Simulation summary

Formula	Symmetry	System	Functional	Remark	Result	experimental value
rhombohedral ScZr₂B₄C	R3̄m	-	DFT-r2SCAN	-	ρph(300 K) along the best-conducting direction (r2SCAN) 11.28 μΩ·cm; maximum-to-minimum directional resistivity ratio from the r²SCAN functional 1.01; r2SCAN electron-phonon resistivity at 77 K in the Ziman approximation 0.42 μΩ·cm; temperature coefficient of the phonon-limited resistivity at 300 K 0.537 % per K; electron transport lifetime τtr at 300 K (Drude model, r2SCAN) 23.9 fs; unscreened plasma frequency ωp from the r²SCAN functional 4.25 eV	-
orthorhombic Li₂NiOsIr₄	Pmm2	-	DFT-r2SCAN	-	compression modulus 240 GPa	-
Li2ZrMoO6	R3	-	Meep, on r²SCAN+U with the gap of HSE06	-	polarization extinction ratio (PER) of the wire grid at 248 nm 45.4 dB; wire grid polarizer transmission (248 nm) 38 %	-
Ra2ZrTiO6	Fm-3m	(100) surface	DFT-r2SCAN	-	specific surface energy 1.05 J/m²	-
tetragonal BaLa₂MnSeS₄	I4/mcm	-	DFT-r2SCAN	-	compression modulus 57 GPa	-
tetragonal Sc₂Ir₅InB₂	P4/mbm	-	DFT-r2SCAN	-	compression modulus 233 GPa	-
monoclinic AgPtAl₂O₄	P2/m	-	r²SCAN, for the best-conducting or the mean polarisation	above a zero of ε1 at 0.52 eV that is too damped to count	first plasmon energy Ep (best-conducting or mean polarisation) 22.83 eV	-
orthorhombic Ca₆NbO₈	Cmmm	-	DFT-r2SCAN	-	E_f -3.10 eV atom⁻¹	-
rhombohedral AlSi₂As(112̄6) surface	R3m	-	DFT-r2SCAN	-	specific surface energy 1.14 J/m²	-
tetragonal Ca₂LaAgCu₂O₆	P4/mmm	-	DFT-r2SCAN	-	calculated bandgap 0.00 eV	-
monoclinic CuAgP₄	P2₁	-	DFT-r2SCAN	-	E_f -0.10 eV atom⁻¹	-
ZnCoS2	R3m	temperature: 300	r²SCAN+rVV10	without scattering by spins	lattice contribution to the thermal conductivity at 300 K, maximized over direction (Boltzmann equation, r2SCAN functional) 47.85 W m-1 K-1; isotopically pure average lattice thermal conductivity at 300 K (r2SCAN, BTE) 51.16 W m-1 K-1; lattice contribution to the thermal conductivity along a at 300 K (Boltzmann transport, r2SCAN functional) 47.85 W m-1 K-1; b-axis lattice thermal conductivity at 300 K from the Boltzmann transport equation with r2SCAN 47.85 W m-1 K-1; phonon thermal conductivity along the c axis at 300 K from r2SCAN Boltzmann transport calculations 43.88 W m-1 K-1	-
tetragonal Li₂HfPd₂Ag	P4/mmm	-	DFT-r2SCAN	-	compression modulus 90 GPa	-
Li3CdZn2In3As3P3	Pmm2	carriers: both	HSE06 with spin-orbit coupling where it matters	-	me* 0.09 mₑ	-
monoclinic LaYSb₂Se₆(001) surface	P2₁/c	-	DFT-r2SCAN	-	ionisation energy 5.56 eV	-
trigonal CrTiTaO₆	P312	-	DFT-HSE06	-	calculated bandgap 3.58 eV	-
2H-AuAlO₂(101̄0) surface	-	-	DFT-r2SCAN	-	ionisation energy 4.78 eV	-
monoclinic yttrium tungstate(021) surface	C2/c	-	DFT-r2SCAN	-	specific surface energy 0.63 J/m²	-
tetragonal triiron aluminide	I4/mmm	-	DFT-r2SCAN	-	net magnetic moment μ 1.85 Bohr magnetons per atom	Fe3Al (Fm-3m): saturation moment per atom 1.3 μB
monoclinic CsNiO₂	C2/m	temperature: 300	Boltzmann equation in PET-OMat, on a structure that the potential relaxed and DFT didn't	-	MLIP-BTE average phonon linewidth normalized by frequency at 300 K 7.40 %; κC/(κP + κC) at 300 K (phonon BTE, ML potential) 7.67 %; 4-phonon scattering normalised by total scattering for heat-transporting modes at 300 K (phonon Boltzmann equation, MLFF) 17.4 %; mean free path above which phonons carry half of the heat at 300 K (Boltzmann transport, machine-learned potential) 6.0 nm	-
CaSnTe2	C2/c	-	r²SCAN+rVV10	-	calculated bandgap 1.54 eV	-
hexagonal TaReP₂(202̄3) surface	P6̄m2	-	DFT-r2SCAN	-	specific surface energy 1.66 J/m²	-
tetragonal cadmium diarsenide	P4₁2₁2	-	r²SCAN+rVV10	-	G 22 GPa; Young's modulus of elasticity 58 GPa	-
rhombohedral Tc₃N₂	R3̄m	-	DFT-r2SCAN	-	net magnetic moment μ 0.00 Bohr magnetons per atom	-
triclinic PdPo₇O₁₆	P1̄	-	Boltzmann equation in r²SCAN	-	proportion of κL due to wave-like phonon tunnelling at 300 K (Boltzmann equation, r2SCAN) 43.05 %; mean relative phonon linewidth at 300 K (r2SCAN) 4.1 %	-
rhombohedral CaHf(BO₃)₂	R3̄	-	DFT-HSE06	-	calculated Eg (direct) 6.99 eV	-
tetragonal BaGe₂Te₂Se₃	I4₁/amd	-	r²SCAN+rVV10	-	E_f -0.72 eV atom⁻¹	-
hexagonal La₃PdGa₃Si₂	P6̄2m	-	DFT-r2SCAN	-	net magnetic moment μ 0.00 Bohr magnetons per atom	-
rhombohedral ordered Lu₂Hf₀.₅Ti₁.₅O₇	R3̄m	-	r²SCAN+U	-	compression modulus 203 GPa	-
tetragonal CaBeO₂	I4̄2d	-	DFT-r2SCAN	-	optical dielectric constant calculated with r2SCAN 3.41	-
cubic LiMnCu₆	Fm3̄m	-	DFT-r2SCAN	-	V/N 12.0 Å^3/atom	-
tetragonal SiC₃	P4₂/nmc	-	DFT-r2SCAN	-	G 52 GPa; Young's modulus of elasticity 139 GPa	-